Simulation summary

K2BaO2 in P-3m1 / r²SCAN0 / E_g (r2SCAN0): 4.69 eV